Calculated properties

| formula | space group | case | method | remark | result |
|---|---|---|---|---|---|
| Pb5STe4 | Immm | - | GFN1-xTB (tight binding) | - | atomic volume 29 Å³/atom |
| Pt2Pd | I4/mmm | (110) surface, 5.9 Å film | LDA | - | WF 5.8 eV |
| Fe10CoPd | C2/m | - | r2SCAN+rVV10 | - | magnetization M 2.5 μB per atom |
| NaMgCuF6 | P312 | (11-20) surface, 10.3 Å film | r2SCAN | doubtful: the run may have ended in a false, metastable or unconverged electronic or spin state | magnetization M 0.1 μB per atom |
| Zr5In3 | Fmmm | (110) surface, 12.7 Å film | r2SCAN | - | average nearest-neighbor distance 3.055 Å; vertical distance between the film's topmost and bottommost nuclei 10.50 Å; shortest nearest-neighbor distance 2.992 Å |
| CoAu3Cu2Sn6 | C2/m | (100) surface, 19.4 Å film | HSE06 | - | WF 4.7 eV |
| Fe2Pd8Sb | C2/m | - | HSE06 | - | magnetization M 0.8 μB per atom |
| ZrTiSnS6 | - | neutral Zr on the Sn site (Zr_Sn) in a sheet, 36-atom host supercell | r2SCAN | doubtful | ionisation energy 6.8 eV |